Simulation summary

- Mg₃V₂O₈ [Cmce], Ag substituting for Mg (site 2 of 2), 1-in-6 replacement: Hartree-Fock total spin moment per cell 1 Bohr magnetons, maximum local spin moment 0.814 Bohr magnetons
- alpha-NiMoO₄, Ir substituting for Mo (site 2 of 2), 1-in-4 replacement: TASK (remark: doubtful: the moment doesn't fit the electron count, so bands are partly filled on this k-mesh) total spin moment per cell 7.668 Bohr magnetons, maximum local spin moment 1.676 Bohr magnetons
- Zr3GeO8 [I-42m], Ga substituting for Zr (4-fold site), 1 in 12: GGA-PBEsol total spin moment per cell 0.908 Bohr magnetons, maximum local spin moment 0.079 Bohr magnetons
- pyrochlore Lu₂Sn₂O₇, Ti substituting for Lu, 1-in-8 replacement: r²SCAN total spin moment per cell 1 Bohr magnetons, maximum local spin moment 0.774 Bohr magnetons